silicon-I, substitutional S, neutral charge state by r²SCAN + T-matrix and Boltzmann transport (remark: this method missed its lab check; rough, as its electronic state depends on the k-points; sensitive to a small gap between the defect's levels) => defect concentration for a 10% reduction in lattice thermal conductivity at 300 K 2.2e+18 cm^-3, defect concentration for a 50% reduction in lattice thermal conductivity at 300 K 4.1e+19 cm^-3
MgO (Fm-3m), As on Mg's site, neutral, 1 unpaired electron by PBEsol (partly with r²SCAN force constants) + T-matrix and Boltzmann transport (remark: the same calculation in r2SCAN missed its lab check; leaves out scattering by the defect's spin or reorientation) => defect concentration for a 10% reduction in lattice thermal conductivity at 300 K 1.6e+19 cm^-3, defect concentration for a 50% reduction in lattice thermal conductivity at 300 K 2.4e+20 cm^-3